DFT results

InNb15 in Pm-3m, neutral Vac(Nb) (site 4 of 4), supercell size: 32 atoms, chemical potential limit: In-rich
functional: N12
remark: doubtful: it includes the strain energy of another functional's geometry
formation energy: 2.93 eV

Pt2Nb3Ta3 in R32
functional: r2SCAN
lattice constant a: 7.304 Å
lattice constant c: 8.964 Å

Mn5Nb4Ta in P4/mmm, (110) surface, slab thickness = 8.6 Å
functional: HSE06
remark: doubtful
work function: 4.41 eV

AlIn2Zr3 in P4/mmm, (110) surface, slab thickness = 8.7 Å
functional: BEEF-vdW
remark: doubtful: it includes the strain energy of another functional's geometry
surface energy: 1.37 J/m2

CaBi2O4 in C2/m, Zr substituting for Bi, 1 in 8
functional: r2SCAN
lattice constant a: 11.20 Å
lattice constant b: 3.516 Å
lattice constant c: 6.581 Å
mean distance from the doped site to its 3 nearest neighbours: 2.024 Å
change in volume per atom: -0.996 %

NiPt2Pd3Ge3 in Pm, Ir(Pt) (4-fold site), site fraction 1/8
functional: HISS
density of states within about 0.4 eV of the Fermi level: 0.198 states/eV per atom

B3N2As in I-4m2, (100) surface, slab thickness = 8.5 Å
functional: PBEsol
surface energy: 0.42 J/m2

InSc4Y2N7 in C2/m, neutral Vac(Sc) (site 1 of 2), simulation box of 42 atoms
functional: DD-RSH-CAM
computed widest gap near the Fermi level: 1.089 eV
computed gap between filled and empty levels: 0.000 eV
net spin moment of the cell: 3 μB
largest spin moment on one atom: 0.470 μB

In4Al3As4Sb3 in Cm, neutral Al-on-As antisite (site 2 of 4), 42-atom cell
functional: r2SCAN
mean outward shift of the defect site's first shell of neighbours: -0.013 Å
largest shift of a host atom: 0.057 Å

PbAtI in Cm
functional: LDA
remark: doubtful: it includes the strain energy of another functional's geometry
energy of mixing from PbAt2 and PbI2 in the P63mc structure: 0.659 meV/atom

PbBa4At4, (001)-oriented film, slab thickness of about 11 Å, indexed in the ordered cell, At atoms nearest the surface replaced with Br
functional: HSE06
ionization potential: 2.92 eV

ZnAu2SiSe4 in Pmn21
functional: HSE06
formation energy: -0.36 eV/atom